DFT results

Experimentally, V3B4 (Immm) has a formation enthalpy of -486.6 kJ/mol (298 K). At the optB88-vdW//rev-vdW-DF2 level, orthorhombic V3B4 (Immm, orthorhombic) (remark: not checked against measurements) shows a formation energy of -0.8 eV atom⁻¹. At the PBEsol on HSE06 geometries level, a regular Si-Si bond with added H (charge +1; 1.1 Å into the Si from the interface; nearest its centre are Si at 0.8 Å, H at 1.4 Å and Si at 1.8 Å) in a stack of SiO2 on Si(001) (model 3) (remark: atoms' shifts narrowly missed their lab check; one small model of the interface; the named bond stays whole, and another breaks) shows a defect-induced Si 2p core-level binding-energy shift without final-state effects, for an individual atom 5.2 Å from the defect centre of 0.21 eV. According to RPBE on r2SCAN geometries, a knocked-on silicon atom in Si3N4 (one simulation in a β-Si3N4-type supercell of 182 atoms at 0 K, 39.1 eV transferred to an atom bound to 4 N atoms, driving it away from one of them roughly 3° off that bond's line, 68° off the direction of a bonded atom and 87° off the c direction, along a line passing 1.4 Å from the N atom 4.8 Å further on) (remark: not checked against measurements) has a trajectory's peak potential energy above that of the defect-free crystal of 30.21 eV. According to dielectric-dependent range-separated hybrid r2SCAN, O on Te's site beside a vacancy of Te in the same plane in free-standing monolayer 2H-MoTe2 (remark: a charge is only barely stable) has a charge state with the lowest formation energy at midgap E_F of 0.00 e, a q_max (stable charge states) of 1 e and a lowest stable charge state of -1 e. According to BEEF-vdW on rev-vdW-DF2 geometries, an ordered monolayer of the carboxylic acid C9H18O2 (R-COOH → RCOO* + ½ H2, R = octyl) on bare Au(111) surface (5.49 × 10¹⁴ molecules/cm², 2 per cell) (remark: this kind of calculation missed its lab check; such changes were mostly too negative; without the herringbone reconstruction) has a coating-induced work function change of -0.75 eV. According to HSE06, HfO2 (polar orthorhombic, Pca2_1) co-doped with Al on 6.25% and Ti on 3.12% of cation sites, with charge-compensating vacancies on 1.56% of the O sublattice (fully relaxed Hf29Al2TiO63 supercell, one special quasi-random structure) (remark: not checked against measurements) has a lattice constant a of 5.252 Å, a lattice constant b of 4.999 Å and a lattice parameter c of 5.046 Å. At the HSE06//r2SCAN+rVV10 level, initially clean AlN(10-10) with 2.2 nm⁻² of N replaced, each by 3 Br (0.93 nm² surface cell) shows a change in vacuum level on surface modification, aligned to the potential in the slab interior of 1.51 eV. At the HSE06 on r2SCAN geometries level, an O atom (bonded to 4 Zn; 3.48 Å from the defect) at an O vacancy (charge +2; the missing O was bonded to 4 Zn; nearest metals Zn at 2.3 Å, Zn at 2.7 Å, Zn at 2.8 Å, Zn at 3.4 Å and Zn at 3.7 Å) in amorphous ternary oxide containing gallium and zinc in a mole ratio of 1 to 5 (remark: such values missed their lab check; a learned potential made the glass) shows an electric quadrupole coupling constant C_Q of the O-17 nucleus of 2.16 MHz. At the optB88-vdW//rev-vdW-DF2 level, the reaction Ru(cymene)* → Ru* + cymene* on Ru(0001) (cymene: p-cymene) (remark: this method puts whole depositions too far uphill) shows a reaction energy relative to isolated adsorbed species, without coadsorbate interactions of -0.08 eV. According to r²SCAN, an O atom (bonded to 1 In, 1 Ga and 1 Zn at 1.86 to 2.16 Å) in InGaZnO4 (amorphous) (undefected host, quenched structure no. 7) (remark: such values missed their lab check; a learned potential made the glass; the sign means little, as η is near 1) has an electric quadrupole coupling constant C_Q of the O-17 nucleus of -4.27 MHz and an EFG tensor asymmetry of 0.96. According to ωB97X-D3(BJ), gaseous AsF3 (name: arsenic trifluoride) has a ZPE of 0.188 eV. According to r2SCAN ΔSCF, the Pb_Zr defect in baddeleyite (ZrO2) (charge -2, atom: Pb with 7 O at 2.26 to 2.56 Å, part of the defect) (remark: such values missed their lab check, which had only other elements; the frozen core may make Pb's shifts too large) has a Pb 4f XPS chemical shift vs. Pb on the Zr site (q = 0) of -1.59 eV, an initial-state term of ΔE_B(Pb 4f) (reference: Pb on the Zr site, defect charge 0) of -1.83 eV and a final-state contribution to the Pb 4f core-level shift relative to Pb on the Zr site in charge state 0 of 0.24 eV. At the HSE06 on r2SCAN+rVV10 geometries level, polar o-HfO2 with 6.25% of the cations replaced by Ce (cell relaxed to zero stress, single Hf30Ce2O64 SQS, lowest-energy polarization inversion path found with no imposed uniformity, 32 f.u.) (remark: not checked against measurements) shows a ferroelectric switching energy barrier of 67.5 meV per formula unit. According to HSE06 on r2SCAN geometries, an In atom (bonded to 6 O; 3.13 Å from the defect) at interstitial H (charge +1; as a hydroxyl; nearest metals Ga at 2.5 Å, Zn at 2.6 Å, In at 2.7 Å, Zn at 2.8 Å and In at 3.0 Å) in a-In–Ga–Zn–O with cation ratio In:Ga:Zn = 2:1:1 (remark: such values missed their lab check, which had only other elements; a learned potential made the glass; includes a lasting rearrangement of the glass) has a ¹¹⁵In NQCC (C_Q) of 276 MHz. According to r2SCAN+rVV10, a 2-atom Ag cluster on bare TaC(100) (lowest form found, unreacted with the surface) (remark: this method missed its lab check) has an energy released per atom when isolated adatoms aggregate into the cluster (positive if exothermic) of 0.26 eV, an E_detach (one atom to an isolated adatom) of 0.53 eV, an E_f/atom, referenced to the bulk metal of 1.09 eV and a mean adsorption energy per atom relative to free atoms (positive = exothermic) of 2.08 eV. At the r²SCAN level, a silicon dangling bond back-bonded to three oxygen atoms near the interface of SiO2 with Si0.75Ge0.25(001) coherently strained to Si (3.6 Å into the amorphous SiO2 from interface 2, total charge 0, reaction: Si-H + H2O → Si-OH + H2) (remark: one path at one site in one model; the products have a lower arrangement; not checked against measurements) shows an energy of the reaction end point, taking the isolated charge-neutral passivated site plus H2O(g) as zero of -0.78 eV.